Simulation summary

Within r2SCAN+rVV10, one H2O molecule in a-Hf2Si2O5N2 (lowest-energy interstitial site of one cell, centre 2.21 Å from the nearest pristine host atom, shortest contact with the host H···O 1.48 Å, static configuration) (remark: a learned potential made the glass; for the intact gas, which may also react with the glass) is found to have a highest harmonic frequency of the guest (host atoms fixed) of 3030 cm^-1, a harmonic vibrational frequency of the guest's 2nd highest mode with the glass atoms frozen of 2850 cm^-1, a rigid-host harmonic frequency ω of guest mode 3 (in descending order of frequency) of 1590 cm^-1, a 4th highest harmonic frequency from the guest-only partial Hessian of 1000 cm^-1, a 5th highest harmonic frequency from the guest-only partial Hessian of 820 cm^-1 and a 6th highest harmonic frequency from the guest-only partial Hessian of 680 cm^-1.
One N2 molecule in a-TiSi2O6 (at one cell's bottleneck, in a ring of 2 Ti, 4 Si and 6 O atoms, centred 2.24 Å from the nearest atom of the undisturbed glass, closest contact N to O 2.55 Å, at the transition state) was studied in r2SCAN+rVV10 (remark: a learned potential made the glass; bonds of the glass change), where its highest harmonic frequency of the guest (host atoms fixed) equals 2470 cm^-1, its harmonic vibrational frequency of the guest's 2nd highest mode with the glass atoms frozen equals 280 cm^-1, its rigid-host harmonic frequency ω of guest mode 3 (in descending order of frequency) equals 250 cm^-1, its 4th highest harmonic frequency from the guest-only partial Hessian equals 210 cm^-1 and its 5th highest harmonic frequency from the guest-only partial Hessian equals 140 cm^-1.